Calculated properties

* gaseous SeBr(NH2), name: amidobromoselenium: binary-encounter-Bethe (BEB) theory on G0W0 levels//ωB97X-D3(BJ) (remark: not checked against measurements) total electron-impact ionization cross section at 70 eV 11.5 Å², total electron-impact ionization cross section at 100 eV 10.8 Å², total electron-impact ionization cross section at 200 eV 8.16 Å², total electron-impact ionization cross section at 500 eV 4.60 Å², total electron-impact ionization cross section at 1000 eV 2.74 Å²
* GaAs in F-43m, ordered alloy with C on 1 of 8 Ga sites, neutral Ga7CAs8 cell of symmetry F-43m, in tension along [111], other stresses relaxed: RPBE (remark: the structure may change to another form before the highest stress) true tensile stress (at 18.4% tensile strain) 6.91 GPa, true tensile stress (at 20.9% tensile strain) 6.75 GPa
* Ni interstitial in a-LaAlO3, mean over cells' lowest sites: PBEsol on r2SCAN geometries (remark: not checked against measurements; a learned potential made the glass) transition level above valence band (+1/0) 1.79 eV
* β-gallium oxide in C2/m, lead-on-gallium substitution, charge -1, on the Ga site with 6 O at 1.94 to 2.07 Å: r2SCAN meta-GGA Bader charge of Ga (one atom 3.3 Å from the defect's centre, the lower in value of 2 sorts there) 1.90 e, Bader charge of Ga (mean over 2 atoms 3.3 Å from the defect's centre, the higher in value of 2 sorts there) 2.00 e, Bader charge of Ga (one atom 3.4 Å from the defect's centre) 1.91 e